Simulation summary

With r²SCAN, we obtain for an O atom (bonded to 1 Ga and 3 Zn; 3.11 Å from the defect) at an O vacancy (charge 0; the missing O was bonded to 2 Ga and 1 Zn; nearest metals Ga at 1.4 Å, Zn at 1.8 Å, Ga at 2.1 Å, Ga at 3.3 Å and Zn at 3.3 Å) in amorphous GaZnO_x (Ga/Zn = 1/1) (remark: such values missed their lab check; a learned potential made the glass) a C_Q(¹⁷O) of -3.52 MHz and an asymmetry parameter of the nuclear quadrupole interaction of 0.88. Calculations on gaseous MoCp⁺ (triplet, cation of: (cyclopentadienyl)molybdenum) with PBE0-D3(BJ)//ωB97X-D3(BJ) (remark: the singlet is spin-contaminated, so the true gap is probably about twice this) yield an Eel(S = 0) − Eel(S = 1) of 0.32 eV. Calculations on an O atom (bonded to 3 In; 3.19 Å from the defect) at an O vacancy holding one H (charge +1; as H on metal; the missing O was bonded to 3 In and 1 Zn; nearest metals In at 2.1 Å, In at 2.2 Å, Zn at 2.4 Å, In at 2.8 Å and In at 3.4 Å) in a-InGaZnO (In:Ga:Zn = 10:1:1) with LAK on r2SCAN geometries (remark: such values missed their lab check; a learned potential made the glass) yield a C_Q(¹⁷O) of 4.43 MHz. Calculations on the band of the antisymmetric C-H stretch of CH3 bonded to N (6 modes per cell) at the reacting site after the step Ge-H* + Hf(NEtMe)4 → Ge-Hf(NEtMe)3* + HNEtMe on Ge(100)-(2×1), with one H on each dimer atom (1.3 nm² cell) with GGA-PBEsol (remark: the product may have lower forms) yield a mean length of the bonds involved in the stretch of 1.112 Å.